NbW3Se8 (Pmm2) (-3% biaxial strain in the (010) plane) was studied in LDA, where its strain energy E_s equals 28.86 meV per atom and its mean in-plane stress σ_∥ (positive = tensile) equals -8.166 GPa. GaInO₆Zn₃ (No. 160) (+3.6% strain along the [11̄00] axis, no transverse cell relaxation) was studied in PET-OMat-S+D3(BJ) (machine-learned potential), where its strain energy E_s equals 10.26 meV per atom and its applied uniaxial stress (σ > 0 for tension) equals 7.385 GPa. β-GaHO₂ (+2% equibiaxial strain in (001)) was studied in PET-OMat-S (machine-learned potential), where its strain energy E_s equals 5.809 meV per atom and its mean in-plane stress σ_∥ (positive = tensile) equals 5.355 GPa. Within GFN1-xTB (tight binding), Ge₃SiSn₂ (No. 156) (+2% equibiaxial strain in (0001), other strain components zero) is found to have a strain energy E_s of 8.812 meV per atom and a mean in-plane stress σ_∥ (positive = tensile) of 2.528 GPa. ordered Sn₀.₅Si₀.₅O₂ (No. 9) (under uniaxial strain of -1.2% in the [010] direction) was studied in r²SCAN, where its strain energy E_s equals 0.558 meV per atom and its applied uniaxial stress (σ > 0 for tension) equals -0.575 GPa. Within MEAM (force field), B2 CoFe (+2% equibiaxial strain in (001), other strain components zero) is found to have a strain energy E_s of 12.37 meV per atom and a mean in-plane stress σ_∥ (positive = tensile) of 8.080 GPa. Within GGA-PBEsol, PbSi7C8 (R3m) (+0.5% biaxial strain in the (0001) plane) is found to have a strain energy E_s of 0.785 meV per atom and a mean in-plane stress σ_∥ (positive = tensile) of 2.519 GPa. AsBr₆Cs₂Rb (No. 225) (+1% equibiaxial strain in (001)) was studied in PET-OMat-S (machine-learned potential), where its strain energy E_s equals 0.835 meV per atom and its mean in-plane stress σ_∥ (positive = tensile) equals 0.306 GPa. Within GGA-PBEsol, O₆Si₂Sn (No. 21) (+4.5% equibiaxial strain in (001), other strain components zero) is found to have a strain energy E_s of 38.36 meV per atom and a mean in-plane stress σ_∥ (positive = tensile) of 8.215 GPa. InGaSe2 (P4/mmm) (+4.5% biaxial strain in the (001) plane, other dimensions held) was studied in PET-OMAD-S (machine-learned potential), where its strain energy E_s equals 31.28 meV per atom and its mean in-plane stress σ_∥ (positive = tensile) equals 4.338 GPa. Within SevenNet-l3i5 (machine-learned potential), Co₆Ge₆Mg (No. 191) (+0.5% equibiaxial strain in (101̄0)) is found to have a strain energy E_s of 0.618 meV per atom and a mean in-plane stress σ_∥ (positive = tensile) of 1.482 GPa. FeHSe₂ (No. 58) (+2.4% equibiaxial strain in (001), other strain components zero) was studied in PET-OMat-S (machine-learned potential), where its strain energy E_s equals 11.32 meV per atom and its mean in-plane stress σ_∥ (positive = tensile) equals 4.759 GPa.